| formula | case | functional | Wiberg bond order from Hf to the ligand's alcohol O | Wiberg bond index between Hf and the carboxyl O of the ligand | WBI_min(Hf–OH) | maximum Hf–OH Wiberg bond index |
|---|---|---|---|---|---|---|
| aqueous [Hf(C2H2O3)(OH)4]²⁻ | distorted octahedral, singlet, ligand bound by 1 alcohol O and 1 carboxyl O; ligand, in any protonation state: glycolate | ωB97M-V/SMD//B3LYP-D4 with no outer waters | 0.65 | 0.37 | 0.66 | 0.71 |